Calculations on O8SnZr3 (P-43m, #215) with derived from HSE06, and from the study of self-trapping (r2SCAN, with the carrier's self-interaction removed), with any spin-orbit correction yield a calculated self-trapped electron level above the VBM (any SOC correction included in the gap) of 4.51 eV.

With derived from HSE06, and from the study of self-trapping (r2SCAN, with the carrier's self-interaction removed), with any spin-orbit correction, we obtain for monoclinic AlNbO4 a calculated self-trapped electron level above the VBM (any SOC correction included in the gap) of 3.92 eV.